First-principles data

Neutral V_Sn (7-fold site) in SrAu3Sn2 in P-1 (relative to the pure elements, supercell of 24 atoms) was studied in PET-OMat-S (machine-learned potential), where its formation energy equals 1.07 eV.
Within DFT (r2SCAN), neutral Co_Sb in CoSb2O6 in P-31m (relative to the pure elements, supercell of 27 atoms) (remark: not the ground state) is found to have a formation energy of 2.96 eV.
A neutral W vacancy (next to 2 Ti and 6 W) in TiW7 in Im-3m (32-atom cell, W-rich) was studied in LAK (remark: doubtful: it includes the strain energy of another functional's geometry), where its formation energy equals 3.76 eV.
A neutral Pd vacancy (next to 8 Pd, 2 Ta and 2 Te) in TaPd6Te in P4/mmm (32-atom cell, from the pure elements) was studied in hybrid DFT (HSE06) (remark: doubtful: it includes the strain energy of another functional's geometry), where its formation energy equals 1.69 eV.
Neutral F_i in ordered WReS0.5Se3.5 in P1 (relative to the pure elements, supercell of 24 atoms) was studied in DFT (LDA) (remark: doubtful: it includes the strain energy of another functional's geometry), where its formation energy equals -2.41 eV.
Within r2SCAN+rVV10, neutral Pt_Hf in HfZrPtSe6 in P3m1 (relative to the pure elements, supercell of 36 atoms) is found to have a formation energy of 4.19 eV.
Within DFT (r2SCAN), a neutral Ge-on-Zn antisite in Li2ZnGeO4 in Pmn21 (32-atom cell, from the pure elements) is found to have a formation energy of 2.62 eV.
Within hybrid DFT (HSE06), neutral Ag_Cu (14-fold site) in Ag2Cu3Al8 in Cmmm (relative to the pure elements, supercell of 26 atoms) (remark: doubtful: it includes the strain energy of another functional's geometry) is found to have a formation energy of 0.81 eV.
Neutral Pd_Zr in HfZr2Pd in P4/mmm (relative to the pure elements, supercell of 32 atoms) was studied in DFT (r2SCAN), where its formation energy equals -0.31 eV.
Neutral V_Pd (site 6 of 7) in Pt2Pd13 in P-1 (30-atom host supercell, Pd-rich regime) was studied in DFT (r2SCAN), where its formation energy equals 1.17 eV.
Within vdW-DF3-opt1, neutral V_Si (5-fold site) in La2Pt4CuSi3 in C222 (relative to the pure elements, supercell of 40 atoms) (remark: doubtful: it includes the strain energy of another functional's geometry) is found to have a formation energy of 2.46 eV.
Neutral Zn_Ga in Cu9ZnGa2 in P4/mmm (relative to the pure elements, supercell of 48 atoms) was studied in hybrid DFT (HSE06) (remark: doubtful: it includes the strain energy of another functional's geometry), where its formation energy equals 0.10 eV.
A neutral P-on-N antisite (site 2 of 2) in In3NPSb in Cm (36-atom cell, from the pure elements) was studied in DFT (PBEsol), where its formation energy equals -1.07 eV.
Within hybrid DFT (HSE06), neutral Fe_Ga in Cr2FeGaN in P4/mmm (relative to the pure elements, supercell of 30 atoms) (remark: doubtful: it includes the strain energy of another functional's geometry) is found to have a formation energy of 0.72 eV.
Within DFT (PBEsol), a neutral As-on-Ga antisite in GaAl3As3Sb in Pmm2 (32-atom cell, from the pure elements) is found to have a formation energy of 1.87 eV.
Neutral V_Ti in TiPbO4 in I41md (relative to the pure elements, supercell of 24 atoms) was studied in DFT (PBEsol) (remark: doubtful: the cell's symmetry or starting geometry may have kept it from a lower structure), where its formation energy equals 15.40 eV.
Neutral Zn_Cd in ordered Cd0.25Zn0.75Te in P1 (relative to the pure elements, supercell of 32 atoms) was studied in WC (remark: doubtful: it includes the strain energy of another functional's geometry), where its formation energy equals 0.02 eV.
Neutral S_Te (site 2 of 3) in ordered NbWS2.5Te1.5 in P3m1 (relative to the pure elements, supercell of 36 atoms) was studied in rVV10, where its formation energy equals -1.57 eV.
Within DFT (r2SCAN), neutral Ca_Ir in CaMg4Ir in Pmma (relative to the pure elements, supercell of 24 atoms) is found to have a formation energy of 3.32 eV.
Within hybrid DFT (HSE06), neutral Sb_P (site 4 of 4) in ordered GaP0.8Sb0.2 in Cm (relative to the pure elements, supercell of 30 atoms) (remark: doubtful: it includes the strain energy of another functional's geometry) is found to have a formation energy of 0.78 eV.
Within DFT (PBEsol), neutral Si_Ge (site 2 of 2) in ZrGe2Si3N8 in Cc (relative to the pure elements, supercell of 28 atoms) is found to have a formation energy of -2.50 eV.
Within DFT (r2SCAN), neutral V_Te (site 1 of 3) in ordered PbSe0.375Te0.625 in Pmm2 (relative to the pure elements, supercell of 32 atoms) is found to have a formation energy of 2.26 eV.
Within DFT (r2SCAN), neutral V_Ta (site 1 of 2) in YScTa2O8 in P2 (relative to the pure elements, supercell of 24 atoms) is found to have a formation energy of 18.36 eV.
Within GAM, neutral Cd_Zn (site 3 of 3) in ordered Mg0.2Cd0.2Zn0.6O in Cm (relative to the pure elements, supercell of 30 atoms) is found to have a formation energy of 0.92 eV.